Simulation summary

compound & space group & system & measured & method & calculated band gap [eV] \\
\hline
RbCsPtI6 & #216 & - & - & HSE06@PBE & 1.05 \\
BaGeO3 (barium germanate) & #186 & - & - & DFT (PBE) & 3.01 \\
ordered Si2.5Ge0.5N4 & #6 & ε = +2.4% along [010], all other strain components zero & - & GFN1-xTB (tight binding) & 3.71 \\
Bi-IV & Cmce & - & Bi (phase not stated): band gap 0.8 eV (monolayer, planar honeycomb bonded to SiC(0001), topologically nontrivial gap) & r2SCAN meta-GGA & 0.00 \\
TiMo2CrB4 & #38 & (100) biaxial strain, ε = +2% & - & DFT (PBE) & 0.00 \\
InAl3As4 & Cm & +2% uniaxial strain along [001] & - & HSE06 hybrid DFT & 1.91 \\
KScSn2O6 & #38 & - & - & LAK & 1.85 \\
InYAl2N4 & #111 & - & - & DFT (PBEsol) & 1.22 \\
MoSe2 & - & sheet, +0.5% biaxial strain in its plane & - & HSE06@PBE & 2.02 \\
AlBNP & #156 & (0001) biaxial strain, ε = -3% & - & HSE06@PBE & 1.46 \\
layered LCO & #166 & - & - & r²SCANh & 3.31 \\
NaLaHf2O6 & #123 & - & - & PW91 & 3.56 \\